adsorbed H2O2 on clean CoSi2(111) with a Si–Co–Si triple layer as the outermost layer, 0.91 intact molecules per nm²
functional: r2SCAN+rVV10
remark: at best metastable, as a reacted form is lower in r2SCAN+rVV10
deformation energy of the surface: 0.36 eV
deformation energy of the adsorbate: 0.03 eV
interaction energy of the deformed adsorbate and surface: -0.73 eV
nonlocal dispersion term of the adsorption energy: -0.18 eV
zero-point energy change on adsorption: 0.03 eV
highest harmonic wavenumber of the adsorbate: 3636 cm-1

HNEtMe adsorbed on amorphous Al2O3 with 7.2 OH per nm², coverage 0.90 per nm², intact
functional: r2SCAN+rVV10
remark: one small patch, and a learned potential made the glass; the surface is metastable, as it has a lower form
deformation energy of the surface: 0.60 eV
deformation energy of the adsorbate: 0.13 eV
interaction energy of the deformed adsorbate and surface: -2.23 eV
nonlocal dispersion term of the adsorption energy: -0.32 eV

CH4 on NH2/H-terminated Si(100)-(2×1), one of each per dimer, with the NH2 groups all on one side of the dimer row, 0.85 intact molecules per nm²
functional: r2SCAN+rVV10
deformation energy of the surface: 0.00 eV
deformation energy of the adsorbate: 0.00 eV
interaction energy of the deformed adsorbate and surface: -0.13 eV
nonlocal dispersion term of the adsorption energy: -0.09 eV
zero-point energy change on adsorption: 0.03 eV
highest harmonic wavenumber of the adsorbate: 3147 cm-1

SbEt3 adsorbed on α-cristobalite SiO2(101) with 4.9 single silanols per nm², 0.61 intact molecules per nm²
functional: r2SCAN+rVV10
deformation energy of the surface: 0.12 eV
deformation energy of the adsorbate: 0.07 eV
interaction energy of the deformed adsorbate and surface: -0.86 eV
nonlocal dispersion term of the adsorption energy: -0.39 eV

SiH3(NMe2) adsorbed on hydroxylated bixbyite In2O3(111), with 3.4 bridging OH per nm², 0.56 intact molecules per nm²
functional: r2SCAN+rVV10
remark: a bond of the surface opens
deformation energy of the surface: 1.71 eV
deformation energy of the adsorbate: 2.56 eV
interaction energy of the deformed adsorbate and surface: -5.79 eV
nonlocal dispersion term of the adsorption energy: -0.51 eV

SiMe2(NMe2)2 adsorbed on a free monolayer of WSe2, 0.66 intact molecules per nm²
functional: r2SCAN+rVV10
deformation energy of the surface: 0.00 eV
deformation energy of the adsorbate: 0.05 eV
interaction energy of the deformed adsorbate and surface: -0.58 eV
nonlocal dispersion term of the adsorption energy: -0.45 eV

single N atom adsorbed on an a-InGaZnO4 slab bearing 6.9 OH per square nanometre, adsorbate density 0.86 nm^-2
functional: r2SCAN+rVV10
remark: one small patch, and a learned potential made the glass; the surface is metastable, as it has a lower form; a bond of the surface opens
deformation energy of the surface: 2.99 eV
interaction energy of the deformed adsorbate and surface: -4.75 eV
nonlocal dispersion term of the adsorption energy: -0.08 eV
zero-point energy change on adsorption: 0.12 eV
highest harmonic wavenumber of the adsorbate: 1083 cm-1

GeCl4 adsorbed on bare cubic TaN(100), distorted, coverage 0.65 per nm², intact
functional: r2SCAN+rVV10
remark: partly dissociated, with a bond stretched by over 18%; the thin slab distorts; the surface is metastable, as it has a lower form; at best metastable, as a reacted form is lower in r2SCAN+rVV10
deformation energy of the surface: 0.90 eV
deformation energy of the adsorbate: 5.92 eV
interaction energy of the deformed adsorbate and surface: -13.17 eV
nonlocal dispersion term of the adsorption energy: -0.67 eV
zero-point energy change on adsorption: 0.00 eV
highest harmonic wavenumber of the adsorbate: 273 cm-1

BuSH adsorbed on amorphous Si3N4 with 4.3 NH2 and 4.3 NH per nm², coverage 0.86 per nm², intact
functional: r2SCAN+rVV10
remark: one small patch, and a learned potential made the glass; the surface is metastable, as it has a lower form
deformation energy of the surface: 0.03 eV
deformation energy of the adsorbate: 0.02 eV
interaction energy of the deformed adsorbate and surface: -0.81 eV
nonlocal dispersion term of the adsorption energy: -0.37 eV

GaEt3 adsorbed on hydroxylated monoclinic HfO2(-111), with 2.3 terminal OH, 2.3 bridging OH and 2.3 H2O per nm², 0.76 intact molecules per nm²
functional: r2SCAN+rVV10
remark: a bond of the surface opens
deformation energy of the surface: 0.59 eV
deformation energy of the adsorbate: 0.36 eV
interaction energy of the deformed adsorbate and surface: -2.24 eV
nonlocal dispersion term of the adsorption energy: -0.57 eV

PH3 adsorbed on GaN(0001), with OH on three in four of the top Ga atoms and H2O on the rest, coverage 0.95 per nm², intact
functional: r2SCAN+rVV10
remark: the slab has an unscreened polarization field; the surface is metastable, as it has a lower form
deformation energy of the surface: 0.04 eV
deformation energy of the adsorbate: 0.01 eV
interaction energy of the deformed adsorbate and surface: -0.34 eV
nonlocal dispersion term of the adsorption energy: -0.13 eV
zero-point energy change on adsorption: 0.05 eV
highest harmonic wavenumber of the adsorbate: 2435 cm-1

BCl3 adsorbed on Si0.5Ge0.5(100)-(2×1), with one Cl on each dimer atom, coverage 0.82 per nm², intact
functional: r2SCAN+rVV10
remark: one random arrangement of the alloy
deformation energy of the surface: 0.00 eV
deformation energy of the adsorbate: 0.00 eV
interaction energy of the deformed adsorbate and surface: -0.26 eV
nonlocal dispersion term of the adsorption energy: -0.18 eV
zero-point energy change on adsorption: 0.01 eV
highest harmonic wavenumber of the adsorbate: 946 cm-1

BF3 on the wurtzite ZnO(10-10) facet, hydroxylated with 3.0 terminal and 3.0 bridging OH per nm² and carrying 3.0 H2O per nm², 0.75 intact molecules per nm²
functional: r2SCAN+rVV10
deformation energy of the surface: 1.03 eV
deformation energy of the adsorbate: 1.86 eV
interaction energy of the deformed adsorbate and surface: -4.48 eV
nonlocal dispersion term of the adsorption energy: -0.18 eV
zero-point energy change on adsorption: 0.03 eV
highest harmonic wavenumber of the adsorbate: 1220 cm-1

atomic F adsorbed on bare WC(0001), ending in W, adsorbate density 1.14 nm^-2
functional: r2SCAN+rVV10
deformation energy of the surface: 0.07 eV
interaction energy of the deformed adsorbate and surface: -5.35 eV
nonlocal dispersion term of the adsorption energy: -0.10 eV
zero-point energy change on adsorption: 0.06 eV
highest harmonic wavenumber of the adsorbate: 403 cm-1

H2O adsorbed on hydroxylated MgO(111), with 13.1 bridging OH per nm², 1.09 intact molecules per nm²
functional: r2SCAN+rVV10
deformation energy of the surface: 0.22 eV
deformation energy of the adsorbate: 0.04 eV
interaction energy of the deformed adsorbate and surface: -0.77 eV
nonlocal dispersion term of the adsorption energy: -0.09 eV
zero-point energy change on adsorption: 0.08 eV
highest harmonic wavenumber of the adsorbate: 3862 cm-1

Cr(CO)6 adsorbed on bare anatase TiO2(101), coverage 0.86 per nm², intact
functional: r2SCAN+rVV10
deformation energy of the surface: 0.03 eV
deformation energy of the adsorbate: 0.05 eV
interaction energy of the deformed adsorbate and surface: -0.94 eV
nonlocal dispersion term of the adsorption energy: -0.45 eV

Me2AlCl on bare Ta(110), 0.81 intact molecules per nm²
functional: r2SCAN+rVV10
remark: at best metastable, as a reacted form is lower in r2SCAN+rVV10
deformation energy of the surface: 0.37 eV
deformation energy of the adsorbate: 1.69 eV
interaction energy of the deformed adsorbate and surface: -4.44 eV
nonlocal dispersion term of the adsorption energy: -0.46 eV

AlCl3 adsorption on the pristine TiN(111) slab with Ti termination, 1.08 intact molecules per nm²
functional: r2SCAN+rVV10
remark: the slab's magnetism is unchecked; the slab's magnetism is probably much exaggerated; at best metastable, as a reacted form is lower in r2SCAN+rVV10
deformation energy of the surface: 0.05 eV
deformation energy of the adsorbate: 0.75 eV
interaction energy of the deformed adsorbate and surface: -3.86 eV
nonlocal dispersion term of the adsorption energy: -0.45 eV
zero-point energy change on adsorption: 0.01 eV
highest harmonic wavenumber of the adsorbate: 461 cm-1

iPrOH adsorbed on bare Ru(0001), 0.99 intact molecules per nm²
functional: r2SCAN+rVV10
deformation energy of the surface: 0.03 eV
deformation energy of the adsorbate: 0.05 eV
interaction energy of the deformed adsorbate and surface: -1.18 eV
nonlocal dispersion term of the adsorption energy: -0.40 eV

GeH4 on the bare (001) surface of TiSi2 in the C54 structure, 0.64 intact molecules per nm²
functional: r2SCAN+rVV10
remark: partly dissociated, with a bond stretched by over 18%; the thin slab distorts; the surface is metastable, as it has a lower form; at best metastable, as a reacted form is lower in r2SCAN+rVV10
deformation energy of the surface: 0.31 eV
deformation energy of the adsorbate: 2.33 eV
interaction energy of the deformed adsorbate and surface: -3.22 eV
nonlocal dispersion term of the adsorption energy: -0.24 eV
zero-point energy change on adsorption: -0.03 eV
highest harmonic wavenumber of the adsorbate: 2020 cm-1

aniline adsorbed on bare AlN(10-10), coverage 1.08 per nm², intact
functional: r2SCAN+rVV10
deformation energy of the surface: 0.22 eV
deformation energy of the adsorbate: 0.10 eV
interaction energy of the deformed adsorbate and surface: -2.64 eV
nonlocal dispersion term of the adsorption energy: -0.46 eV

O2 on a (2×2)-O overlayer at fcc hollows on Ir(111), θ_O = 1/4 ML, 0.98 intact molecules per nm²
functional: r2SCAN+rVV10
deformation energy of the surface: 0.17 eV
deformation energy of the adsorbate: 1.15 eV
interaction energy of the deformed adsorbate and surface: -2.56 eV
nonlocal dispersion term of the adsorption energy: -0.24 eV
zero-point energy change on adsorption: 0.05 eV
highest harmonic wavenumber of the adsorbate: 732 cm-1

trisilylamine adsorbed on bare W(110), 0.88 intact molecules per nm²
functional: r2SCAN+rVV10
remark: partly dissociated, with a bond stretched by over 18%; at best metastable, as a reacted form is lower in r2SCAN+rVV10
deformation energy of the surface: 0.30 eV
deformation energy of the adsorbate: 5.03 eV
interaction energy of the deformed adsorbate and surface: -12.25 eV
nonlocal dispersion term of the adsorption energy: -0.83 eV

Si(OEt)4 adsorbed on Mo(110), with half a layer of O in threefold hollows (2×1), coverage 0.89 per nm², intact
functional: r2SCAN+rVV10
remark: at best metastable, as a reacted form is lower in r2SCAN+rVV10
deformation energy of the surface: 0.11 eV
deformation energy of the adsorbate: 0.42 eV
interaction energy of the deformed adsorbate and surface: -2.20 eV
nonlocal dispersion term of the adsorption energy: -1.09 eV

aniline adsorbed on fluorinated bixbyite Y2O3(111), with 3.1 bridging F per nm², coverage 0.52 per nm², intact
functional: r2SCAN+rVV10
deformation energy of the surface: 0.17 eV
deformation energy of the adsorbate: 0.02 eV
interaction energy of the deformed adsorbate and surface: -1.97 eV
nonlocal dispersion term of the adsorption energy: -0.48 eV

HCl adsorbed on bare hexagonal La2O3(0001), coverage 0.83 per nm², intact
functional: r2SCAN+rVV10
remark: at best metastable, as a reacted form is lower in r2SCAN+rVV10
deformation energy of the surface: 0.01 eV
deformation energy of the adsorbate: 0.00 eV
interaction energy of the deformed adsorbate and surface: -0.28 eV
nonlocal dispersion term of the adsorption energy: -0.11 eV
zero-point energy change on adsorption: 0.04 eV
highest harmonic wavenumber of the adsorbate: 2926 cm-1

TiCl4 on free-standing single-layer h-BN, 0.74 intact molecules per nm²
functional: r2SCAN+rVV10
deformation energy of the surface: 0.00 eV
deformation energy of the adsorbate: 0.00 eV
interaction energy of the deformed adsorbate and surface: -0.39 eV
nonlocal dispersion term of the adsorption energy: -0.26 eV
zero-point energy change on adsorption: 0.01 eV
highest harmonic wavenumber of the adsorbate: 502 cm-1